[r2SCAN] Al3Ru2 (I4/mmm, No. 139), interstitial O (O_i) diffusion, at the highest saddle for diffusion within the (001) plane, O next to 4 Al and 2 Ru: lower vibrational energy ħω of O perpendicular to the migration path (host atoms fixed) = 40 meV, higher vibrational energy ħω of O perpendicular to the migration path (host atoms fixed) = 75 meV